r2SCAN meta-GGA run on FeTaSi (Pnma) finished: mean atomic volume = 13.6 Å³/atom
r2SCAN+rVV10 run on Mn(SH)Br (P3m1) finished: net magnetic moment μ = 0.00 μ_B/atom
r2SCAN+U run on NiLuO2 (I41/amd) finished: bulk modulus K = 154 GPa
r2SCAN+U run on HfNi2O4 (Pnma) finished: enthalpy of formation = -2.22 eV per atom
r2SCAN meta-GGA run on Ru2RhO6 (Pnnm) finished: mass per unit volume = 7.09 g/cm3, E_hull (compound itself excluded from the hull) = 6 meV per atom, cohesive energy = 5.03 eV per atom, N(E_F) = 0.35 per eV per atom
r2SCAN+U run on MoNi2O6 (P-1) finished: net magnetic moment μ = 0.00 μ_B/atom
r2SCAN meta-GGA run on GeO2 (Fd-3m), (210) surface finished: E_surf = 1.22 J/m^2
r2SCAN+rVV10 run on Hf2Te5 (P21/m) finished: enthalpy of formation = -0.83 eV per atom